Relaxed structures from a DFT study of Zn on Ga's site at the Ga core of the perfect 60° dislocation in GaAs (F-43m)

They can include metastable forms and reference structures, such as a clean host or a free molecule. Learned potentials proposed many of the starting structures, and made any amorphous part.

The defect in the dipole's cell (As288Ga287Zn, charge +1), relaxed in r2SCAN:
576
Lattice="18.9511 -19.7375 -0.8986 22.6495 19.7375 0.508 0 0 16.0337" pbc="T T T"
As 24.83 -0.438 -0.23
As 23.015 -3.704 0.005
Ga 18.337 -2.878 -0.01
Ga 25.336 -2.885 0.046
Ga 23.186 -6.169 0.141
As 16.094 -3.751 0.079
As 20.639 -16.861 0.211
Ga 23.02 -16.023 0.205
As 23.189 -13.556 0.236
As 25.611 -10.269 0.231
Ga 20.93 -9.452 0.221
As 20.875 -6.99 0.159
As 27.967 -6.906 0.214
Ga 16.27 -6.193 0.219
As 30.346 -3.432 0.215
Ga 16.111 -16.043 0.267
As 16.273 -13.587 0.329
Ga 25.555 -12.758 0.251
Ga 18.577 -12.744 0.265
As 18.624 -10.286 0.267
Ga 27.958 -9.421 0.272
Ga 30.315 -5.959 0.266
Ga 14.071 -9.482 0.385
As 14.012 -7.059 0.387
Ga 11.644 -3.014 0.408
As 11.135 -0.641 0.38
As 11.786 -10.291 0.514
Ga 32.839 -2.77 0.478
Ga 9.476 -6.367 0.62
As 7.162 -7.05 0.726
As 9.47 -3.985 0.748
As 40.42 -0.437 0.665
As 33.485 -0.339 0.742
Ga 35.886 0.429 0.696
As 36.451 2.856 0.84
Ga 5.17 -2.853 0.878
Ga 1.188 0.44 1.047
Ga 32.141 3.965 1.011
Ga 34.444 7.041 0.963
As 5.705 -0.437 1.073
Ga 8.129 0.337 1.067
As 8.819 2.747 1.138
As 29.906 3.111 1.147
As 32.131 6.354 1.066
Ga 27.562 7.074 1.245
Ga 29.815 10.28 1.166
Ga 11.356 3.458 1.266
As 11.314 6.006 1.251
Ga 13.651 6.927 1.328
As 13.657 9.445 1.277
As 27.522 9.496 1.26
Ga 16.001 10.271 1.349
Ga 25.331 13.59 1.34
Ga 25.45 3.742 1.419
As 18.405 6.149 1.41
As 25.311 6.189 1.357
Ga 20.711 6.979 1.405
As 20.669 9.442 1.377
Ga 22.972 10.28 1.352
As 23.028 12.738 1.381
As 16.064 12.758 1.356
Ga 18.42 13.554 1.396
As 25.505 16.043 1.422
As 14.444 -0.538 1.545
As 16.253 2.834 1.464
As 23.212 2.854 1.509
Ga 18.558 3.683 1.495
As 18.619 16.02 1.46
Ga 20.989 16.86 1.466
As 21.365 -0.44 1.75
Ga 16.678 0.388 1.668
Ga 23.632 0.411 1.731
As 28.252 -0.384 1.758
As 19.516 -3.714 2.017
Ga 21.8 -2.885 1.981
As 26.625 -3.637 2.063
Ga 14.93 -2.922 2.065
Zn 28.975 -2.79 2.139
Ga 30.225 0.889 2.064
Ga 19.527 -16.026 2.221
Ga 22.037 -12.734 2.24
As 22.093 -10.27 2.228
Ga 24.424 -9.45 2.223
As 17.421 -7.012 2.225
As 24.39 -6.979 2.159
Ga 19.703 -6.171 2.155
Ga 26.708 -6.1 2.183
As 17.191 -16.889 2.26
As 19.707 -13.567 2.264
Ga 15.177 -12.735 2.346
As 29.12 -10.311 2.293
Ga 17.484 -9.461 2.275
As 31.475 -6.882 2.309
As 15.199 -10.298 2.376
Ga 12.872 -6.265 2.408
As 12.745 -3.852 2.393
Ga 10.64 -9.523 2.54
Ga 33.849 -6.119 2.453
As 34.003 -3.636 2.505
As 10.614 -7.124 2.598
Ga 36.431 -2.872 2.567
As 36.959 -0.438 2.688
Ga 39.336 0.413 2.676
Ga 6.074 -6.206 2.753
Ga 8.461 -3.089 2.792
Ga 32.532 0.709 2.785
As 6.16 -3.775 2.858
Ga 35.451 3.778 2.861
As 35.536 6.203 2.947
As 2.266 -0.413 3.046
As 33.163 3.066 2.984
As 9.045 -0.722 3.094
Ga 4.643 0.44 3.075
As 5.2 2.866 3.107
Ga 7.65 3.627 3.136
Ga 30.996 7.112 3.092
As 30.964 9.514 3.148
Ga 28.762 3.897 3.168
As 7.759 6.117 3.161
As 28.716 6.307 3.231
Ga 10.139 6.9 3.233
As 12.667 2.709 3.309
As 24.111 9.456 3.349
Ga 12.489 10.332 3.259
Ga 26.393 10.305 3.28
As 26.426 12.742 3.329
Ga 13.146 0.242 3.429
As 26.593 2.916 3.431
Ga 14.988 3.638 3.425
As 14.878 6.122 3.356
As 21.881 6.156 3.415
Ga 17.206 6.965 3.4
Ga 24.16 7.005 3.365
As 17.179 9.442 3.363
Ga 19.506 10.262 3.381
As 19.572 12.728 3.398
Ga 21.898 13.564 3.393
Ga 24.43 16.89 3.44
As 19.767 2.855 3.525
Ga 22.045 3.698 3.497
As 22.098 16.023 3.461
As 17.898 -0.444 3.719
Ga 20.165 0.407 3.714
Ga 27.054 0.494 3.694
As 24.827 -0.438 3.777
As 23.009 -3.705 4.021
Ga 18.337 -2.878 3.999
Ga 25.328 -2.888 3.993
Ga 23.186 -6.17 4.143
As 16.094 -3.751 4.088
As 20.639 -16.86 4.218
Ga 23.02 -16.022 4.214
As 23.189 -13.556 4.244
As 25.612 -10.269 4.237
Ga 20.93 -9.453 4.229
As 20.875 -6.991 4.168
As 27.969 -6.906 4.205
Ga 16.27 -6.193 4.228
As 30.365 -3.442 4.191
Ga 16.111 -16.043 4.275
As 16.272 -13.587 4.337
Ga 25.555 -12.758 4.259
Ga 18.577 -12.744 4.274
As 18.624 -10.286 4.276
Ga 27.959 -9.42 4.276
Ga 30.32 -5.967 4.294
Ga 14.069 -9.483 4.393
As 14.012 -7.06 4.396
Ga 11.644 -3.014 4.417
As 11.135 -0.641 4.39
As 11.785 -10.293 4.522
Ga 32.841 -2.775 4.517
Ga 9.476 -6.367 4.628
As 7.162 -7.05 4.734
As 40.42 -0.437 4.672
As 33.487 -0.339 4.743
Ga 35.887 0.429 4.7
As 9.47 -3.985 4.756
As 36.451 2.856 4.848
Ga 5.17 -2.853 4.886
Ga 32.136 3.96 5.015
Ga 34.442 7.038 4.97
As 5.705 -0.437 5.081
Ga 8.13 0.337 5.075
Ga 1.189 0.441 5.055
As 8.819 2.748 5.146
As 32.129 6.35 5.074
As 29.898 3.106 5.16
Ga 29.815 10.28 5.174
Ga 11.355 3.458 5.274
As 11.314 6.006 5.258
Ga 13.651 6.927 5.335
Ga 27.562 7.073 5.252
As 13.657 9.445 5.283
As 27.522 9.495 5.268
Ga 25.331 13.59 5.348
Ga 25.449 3.742 5.427
As 18.405 6.149 5.418
As 25.311 6.188 5.367
Ga 20.711 6.979 5.414
As 20.669 9.442 5.385
Ga 16 10.271 5.358
Ga 22.972 10.28 5.361
As 23.028 12.739 5.389
As 16.064 12.758 5.362
Ga 18.42 13.555 5.405
As 25.505 16.043 5.43
As 16.252 2.834 5.472
As 23.212 2.856 5.518
Ga 18.557 3.684 5.503
As 18.618 16.02 5.465
Ga 20.988 16.861 5.472
As 14.444 -0.538 5.554
Ga 16.678 0.388 5.676
Ga 23.631 0.413 5.735
As 21.366 -0.44 5.759
As 28.271 -0.376 5.765
As 19.514 -3.714 6.028
Ga 21.797 -2.883 5.991
As 26.617 -3.655 6.06
Ga 14.93 -2.922 6.074
Ga 28.985 -2.793 6.113
Ga 30.259 0.889 6.071
Ga 19.528 -16.024 6.229
Ga 22.039 -12.732 6.248
As 22.096 -10.266 6.236
Ga 24.428 -9.448 6.23
As 17.421 -7.012 6.234
As 24.395 -6.973 6.165
Ga 19.703 -6.171 6.163
Ga 26.728 -6.132 6.186
As 17.193 -16.887 6.268
As 19.708 -13.565 6.272
As 29.12 -10.315 6.299
Ga 17.485 -9.461 6.284
As 31.484 -6.899 6.321
Ga 15.178 -12.734 6.354
As 15.199 -10.298 6.384
Ga 12.872 -6.265 6.416
As 12.745 -3.852 6.402
Ga 10.639 -9.523 6.548
Ga 33.857 -6.128 6.466
As 34.024 -3.644 6.517
As 10.614 -7.124 6.607
Ga 36.447 -2.871 6.579
As 36.962 -0.436 6.694
Ga 39.339 0.415 6.684
Ga 6.074 -6.206 6.762
Ga 8.461 -3.089 6.8
Ga 32.563 0.715 6.789
As 6.16 -3.775 6.866
Ga 35.454 3.782 6.868
As 33.165 3.074 6.991
As 35.537 6.205 6.955
As 9.044 -0.722 7.103
As 2.266 -0.413 7.054
Ga 4.644 0.44 7.083
As 5.2 2.866 7.115
Ga 7.65 3.626 7.144
Ga 30.996 7.111 7.1
Ga 28.762 3.9 7.18
As 7.759 6.116 7.169
As 28.715 6.308 7.24
Ga 10.139 6.897 7.241
As 30.964 9.513 7.157
As 12.666 2.709 7.317
Ga 12.492 10.318 7.271
Ga 26.393 10.305 7.288
As 26.426 12.742 7.337
Ga 13.146 0.242 7.437
As 26.599 2.905 7.436
Ga 14.988 3.638 7.433
As 14.878 6.122 7.363
As 21.882 6.156 7.424
Ga 17.205 6.964 7.408
Ga 24.161 7.005 7.374
As 17.18 9.441 7.37
As 24.112 9.456 7.358
Ga 19.507 10.261 7.389
As 19.573 12.728 7.406
Ga 21.899 13.564 7.401
Ga 24.43 16.891 7.447
As 19.766 2.855 7.534
Ga 22.045 3.698 7.507
As 22.097 16.024 7.468
As 17.899 -0.444 7.728
Ga 20.165 0.407 7.723
Ga 27.056 0.482 7.723
As 24.828 -0.437 7.785
As 23.022 -3.706 8.024
Ga 18.337 -2.878 8.009
Ga 25.339 -2.877 8.022
As 16.094 -3.751 8.098
As 20.639 -16.86 8.227
Ga 23.02 -16.023 8.222
As 25.61 -10.271 8.245
Ga 20.932 -9.451 8.237
As 20.878 -6.989 8.176
As 27.963 -6.92 8.221
Ga 16.27 -6.193 8.237
Ga 23.19 -6.171 8.153
As 30.343 -3.442 8.214
Ga 16.114 -16.041 8.283
As 16.274 -13.585 8.346
As 23.189 -13.556 8.252
Ga 25.555 -12.761 8.267
Ga 18.578 -12.742 8.282
As 18.625 -10.285 8.284
Ga 27.959 -9.435 8.286
Ga 30.31 -5.997 8.291
Ga 14.07 -9.483 8.402
As 14.012 -7.059 8.404
Ga 11.643 -3.014 8.425
As 11.135 -0.641 8.398
As 11.785 -10.292 8.531
Ga 32.875 -2.755 8.511
Ga 9.475 -6.368 8.637
As 7.162 -7.05 8.743
As 40.421 -0.436 8.681
Ga 35.902 0.434 8.71
As 9.469 -3.986 8.764
As 33.496 -0.327 8.754
Ga 5.171 -2.853 8.894
As 36.453 2.861 8.856
Ga 32.137 3.962 9.025
Ga 34.442 7.039 8.979
As 5.705 -0.437 9.089
Ga 8.129 0.337 9.084
Ga 1.19 0.441 9.063
As 32.129 6.352 9.082
As 8.818 2.747 9.154
As 29.899 3.108 9.17
Ga 29.814 10.279 9.182
Ga 11.355 3.456 9.282
As 11.314 6.004 9.267
Ga 13.652 6.922 9.345
Ga 27.562 7.073 9.261
As 13.66 9.439 9.295
As 27.521 9.494 9.277
Ga 25.454 3.733 9.436
As 18.405 6.149 9.426
As 25.313 6.182 9.374
Ga 20.711 6.978 9.422
As 20.669 9.441 9.393
Ga 16.003 10.266 9.367
Ga 22.972 10.28 9.368
As 23.029 12.739 9.397
As 16.069 12.753 9.373
Ga 18.425 13.553 9.414
Ga 25.331 13.59 9.356
As 25.505 16.043 9.438
As 16.252 2.834 9.48
As 23.214 2.854 9.527
Ga 18.557 3.683 9.512
As 18.626 16.019 9.476
Ga 20.994 16.861 9.483
As 14.443 -0.538 9.562
Ga 16.677 0.388 9.684
As 21.368 -0.441 9.767
As 28.273 -0.367 9.791
Ga 23.633 0.412 9.751
As 19.521 -3.713 10.035
Ga 21.806 -2.883 10
As 26.611 -3.658 10.081
Ga 14.929 -2.922 10.082
Ga 28.963 -2.78 10.145
Ga 30.265 0.895 10.083
Ga 19.529 -16.024 10.237
As 22.096 -10.266 10.245
Ga 24.429 -9.45 10.24
As 17.423 -7.011 10.242
As 24.394 -6.974 10.176
Ga 19.705 -6.17 10.172
Ga 26.727 -6.137 10.203
As 17.194 -16.887 10.276
As 19.709 -13.564 10.28
Ga 22.04 -12.732 10.257
As 29.12 -10.317 10.311
Ga 17.486 -9.46 10.292
As 31.48 -6.893 10.328
Ga 15.179 -12.733 10.362
As 15.201 -10.297 10.392
Ga 12.872 -6.265 10.425
As 12.744 -3.852 10.411
Ga 33.857 -6.129 10.471
As 34.019 -3.643 10.524
Ga 10.639 -9.523 10.557
As 10.614 -7.124 10.615
Ga 36.449 -2.87 10.585
As 36.964 -0.436 10.705
Ga 39.342 0.415 10.693
Ga 6.074 -6.206 10.77
Ga 8.461 -3.089 10.809
Ga 32.567 0.719 10.803
As 6.16 -3.775 10.875
Ga 35.457 3.783 10.878
As 33.167 3.078 11.001
As 35.538 6.207 10.964
As 9.044 -0.722 11.111
As 2.267 -0.413 11.063
Ga 4.644 0.44 11.091
As 5.2 2.866 11.123
Ga 30.996 7.112 11.109
Ga 7.65 3.626 11.153
Ga 28.762 3.9 11.193
As 7.759 6.115 11.178
As 28.715 6.309 11.249
As 30.964 9.514 11.165
As 12.666 2.708 11.326
Ga 10.14 6.894 11.251
Ga 12.491 10.317 11.277
Ga 26.392 10.306 11.296
As 26.426 12.743 11.345
Ga 13.146 0.242 11.445
As 26.6 2.904 11.448
Ga 14.988 3.636 11.442
As 14.879 6.119 11.373
As 21.882 6.155 11.431
Ga 17.206 6.962 11.417
Ga 24.161 7.003 11.38
As 17.181 9.438 11.38
As 24.112 9.455 11.365
Ga 19.509 10.26 11.397
As 19.575 12.726 11.415
Ga 21.901 13.564 11.41
As 19.767 2.854 11.541
Ga 22.045 3.696 11.516
As 22.102 16.023 11.477
Ga 24.433 16.891 11.456
As 17.898 -0.444 11.734
Ga 20.165 0.406 11.731
As 24.829 -0.437 11.8
Ga 27.058 0.484 11.758
As 23.023 -3.706 12.036
Ga 18.337 -2.878 12.015
As 16.094 -3.751 12.104
Ga 25.34 -2.876 12.052
As 20.639 -16.86 12.236
Ga 23.02 -16.023 12.231
Ga 20.932 -9.451 12.246
As 20.878 -6.989 12.185
As 27.963 -6.919 12.235
Ga 16.27 -6.193 12.244
Ga 23.19 -6.17 12.166
As 30.34 -3.439 12.218
Ga 16.114 -16.041 12.292
As 23.189 -13.556 12.261
Ga 25.554 -12.761 12.276
Ga 18.578 -12.742 12.291
As 18.626 -10.285 12.292
As 25.609 -10.271 12.256
Ga 27.958 -9.435 12.297
Ga 30.309 -5.994 12.302
As 16.274 -13.585 12.354
Ga 14.07 -9.483 12.41
As 14.012 -7.059 12.412
Ga 11.643 -3.013 12.433
As 11.134 -0.641 12.407
As 11.785 -10.292 12.539
Ga 32.875 -2.754 12.522
Ga 9.475 -6.367 12.645
As 40.421 -0.437 12.691
Ga 35.901 0.434 12.721
As 7.162 -7.05 12.751
As 9.469 -3.985 12.773
As 33.495 -0.327 12.766
Ga 5.17 -2.853 12.903
As 36.454 2.86 12.865
Ga 32.137 3.962 13.036
Ga 34.443 7.039 12.988
As 5.705 -0.437 13.098
Ga 8.129 0.337 13.092
Ga 1.19 0.441 13.072
As 32.129 6.352 13.091
As 8.818 2.747 13.163
As 29.9 3.107 13.18
Ga 29.815 10.28 13.191
Ga 11.355 3.456 13.291
As 11.314 6.004 13.277
Ga 27.561 7.075 13.269
As 13.659 9.439 13.301
As 27.521 9.497 13.285
Ga 25.45 3.74 13.444
As 18.405 6.148 13.435
As 25.311 6.186 13.38
Ga 13.652 6.922 13.352
Ga 20.711 6.978 13.431
As 20.669 9.441 13.402
Ga 16.003 10.267 13.374
Ga 22.972 10.279 13.376
As 23.029 12.738 13.406
As 16.068 12.753 13.38
Ga 18.425 13.553 13.421
Ga 25.331 13.59 13.365
As 25.505 16.043 13.447
As 16.253 2.834 13.489
As 23.212 2.853 13.535
Ga 18.558 3.683 13.52
As 18.627 16.018 13.483
Ga 20.995 16.861 13.489
As 14.444 -0.538 13.57
Ga 16.678 0.387 13.693
As 21.365 -0.44 13.775
As 28.267 -0.369 13.818
Ga 23.631 0.41 13.767
As 19.516 -3.714 14.041
Ga 21.8 -2.884 14.009
As 26.619 -3.65 14.103
Ga 14.93 -2.922 14.089
Ga 30.259 0.893 14.098
Ga 19.528 -16.024 14.246
As 17.421 -7.012 14.25
As 24.396 -6.972 14.187
Ga 19.703 -6.171 14.18
Ga 26.728 -6.129 14.219
Ga 28.989 -2.786 14.181
As 17.193 -16.887 14.286
As 19.708 -13.565 14.289
Ga 22.039 -12.732 14.266
As 22.096 -10.266 14.254
As 29.119 -10.314 14.321
Ga 17.485 -9.461 14.3
Ga 24.428 -9.447 14.25
As 31.481 -6.895 14.336
Ga 15.179 -12.733 14.371
As 15.2 -10.297 14.401
Ga 12.872 -6.264 14.433
As 12.745 -3.852 14.418
Ga 33.856 -6.126 14.476
As 34.026 -3.643 14.53
Ga 10.64 -9.522 14.565
As 10.614 -7.123 14.623
Ga 36.448 -2.872 14.59
As 36.961 -0.436 14.716
Ga 39.339 0.415 14.703
Ga 6.074 -6.206 14.779
Ga 8.461 -3.089 14.818
Ga 32.561 0.717 14.818
As 6.16 -3.775 14.884
Ga 35.456 3.782 14.887
As 33.168 3.076 15.009
As 35.538 6.206 14.972
As 9.044 -0.722 15.119
As 2.266 -0.413 15.072
Ga 4.643 0.44 15.1
As 5.2 2.866 15.132
Ga 30.996 7.113 15.118
Ga 7.649 3.626 15.161
Ga 28.762 3.905 15.201
As 7.759 6.116 15.187
As 30.965 9.515 15.174
As 12.667 2.708 15.335
As 28.715 6.313 15.256
Ga 10.139 6.897 15.26
Ga 12.491 10.32 15.283
Ga 26.393 10.305 15.305
As 14.878 6.121 15.382
As 21.881 6.156 15.44
Ga 17.206 6.964 15.425
Ga 24.161 7.005 15.389
As 17.18 9.44 15.389
As 24.112 9.456 15.374
Ga 19.507 10.261 15.406
As 19.573 12.728 15.424
As 26.426 12.742 15.354
Ga 21.899 13.564 15.418
Ga 13.147 0.242 15.454
As 19.767 2.854 15.55
As 26.595 2.916 15.452
Ga 14.989 3.638 15.45
Ga 22.046 3.697 15.524
As 22.098 16.023 15.487
Ga 24.43 16.89 15.465
As 17.898 -0.444 15.744
Ga 20.165 0.406 15.74
Ga 27.056 0.504 15.789
